Simulation summary

Ta₄NbV₃Fe₄ in P2/m by HSE06 → volume 14 Å³/atom
PdPt₃Se₈ in R3̄ by PBEsol → volume 19 Å³/atom
NbWCoCu in Pmm2 by LDA → density of states within about 0.2 eV of the Fermi level 0.708 states/eV per atom, mean Fermi velocity 3.564 10⁵ m/s
WAl₈ in I4/mmm by TASK → density of states within about 0.2 eV of the Fermi level 0.425 states/eV per atom
Ba₂Sr₂SnS₅ in P1, P1 atomic arrangement with 56% mixed pairs by PET-OMat-S (machine-learned potential) → shear modulus (Hill average) 23.62 GPa, Young's modulus (Hill average) 58.54 GPa, highest zone-centre vibration of the computed cell 257.1 cm⁻¹, Poisson's ratio (Hill average) 0.239, longitudinal speed of sound in a polycrystal 4.137 km/s, transverse speed of sound in a polycrystal 2.422 km/s
SbSiSe in P4/nmm by HSE06 → computed band gap 0.0 eV
NbTa₂W₅ in Pm by MACE-MPA-0 (machine-learned potential) → lowest optical phonon at the zone centre (negative if imaginary) 129.6 cm⁻¹
Ir₃Ni₃Cd₂ in Pmmm by MACE-MPA-0 (machine-learned potential) → lowest optical phonon at the zone centre (negative if imaginary) 45.19 cm⁻¹